DFT results

Mo(110), with half a layer of O in threefold hollows (2×1), surface Mo atom (bonded to O and 10 Mo, and to As of the adsorbate; 1.1 Å below the adsorbate-free surface's top heavy atom) beside intact adsorbed AsH3, coverage 0.89 per nm² by r²SCAN ΔSCF on r²SCAN+rVV10 geometries (remark: its lab check passed, but had no case like this; at best metastable, as a reacted form is lower) -> core-level Mo 3d5/2 binding energy (from the Fermi level, calibrated to one measured line) 227.97 eV, core-level Mo 3d5/2 binding-energy shift (relative to the substrate's own line) 0.07 eV, initial-state part of the Mo 3d5/2 shift (relative to the substrate's own line) 0.21 eV, final-state (screening) part of the Mo 3d5/2 shift (relative to the substrate's own line) -0.14 eV